First-principles data

r²SCAN predicts that an O atom (bonded to 1 In, 2 Ga and 1 Zn; 3.14 Å from the defect) at interstitial H (charge -1; as a hydroxyl; nearest metals Zn at 2.4 Å, Ga at 2.7 Å, In at 2.8 Å, In at 2.9 Å and Zn at 3.3 Å) in amorphous InGaZnO4 (remark: not checked against measurements; a learned potential made the glass; metals trap two of the electrons, and in HSE06 such forms are almost never as stable as charge +1; includes a lasting rearrangement of the glass; without the cell's charged background, about 0.2 eV higher per unit of positive charge; with the core hole its sign may differ) has an initial-state chemical shift of the O 1s binding energy from its mean in the defect-free film of 0.72 eV and an O 1s BE shift (initial state only, same atom, defective minus pristine) of 0.12 eV.